Mo4WAl in C2/m, +2% biaxial strain in the (001) plane
functional: SevenNet-l3i5 (machine-learned potential)
volume: 16 Å³/atom

B6N3As2Sb in Cm
functional: GGA-PBEsol
density of states within about 0.4 eV of the Fermi level: 0.117 states/eV per atom